Calculations on the S–vacancy complex (S<sub>N</sub>–v<sub>Al</sub>) in wurtzite AlN in P6<sub>3</sub>mc (charge +1, spin 3/2, about Cs symmetry, nucleus: S with 3 Al at 2.26 to 2.30 Å, part of the defect, 2.93 Å from the atom with the most spin) with DD-PBE0 on HSE06 geometries (remark: the ground state is unsure; the isotropic part lacks core polarization) yield an isotropic component of the sulfur-33 hyperfine interaction of 33.2 MHz and a dipolar part T of the ³³S hyperfine tensor (A∥ = A<sub>iso</sub> + 2T) of 3.49 MHz.